Calculated properties

crystal	case	method	remark	wave number (harmonic) [1/cm]	harmonic frequency ω of the deuterated analog (D for H) [1/cm]
amorphous SiO₂ surface model (OH coverage = 4.1 nm⁻²)	band of the O-H stretch of hydrogen-bonded OH bonded to Ru and Si (one mode per cell) at the reacting site before the step O-H* + O-Ru(C5H5)* → (O)2Ru* + CpH (earlier: RuCp2 binds at O-H and loses Cp as CpH), A_cell = 1.5 nm²	r²SCAN+rVV10	such values missed their lab check in r2SCAN+rVV10; one small patch, and a learned potential made the glass	3362	2451